Computed values

GeMoO4 (Amm2, orthorhombic) by r²SCAN → magnetic moment 0.00 μB/atom
RuXeF7 (P21/c, monoclinic) by r2SCAN+rVV10 → highest magnetic moment on any atom 1.55 μB, magnetic polarization J 0.00 T, magnetic energy difference ΔE = E_other − EFM (lowest-energy other order) -2 meV per magnetic atom
aragonite CaCO3 (Pnma), (102) surface by r²SCAN → E_surf 0.56 J m-2 [expt.: CaCO3 (R-3c): surface energy = 0.23 J/m² (single crystal, solid-vapour)]
Ni2LiO4 (Imma, orthorhombic) by r2SCAN+U → atomic volume 9.2 A^3/atom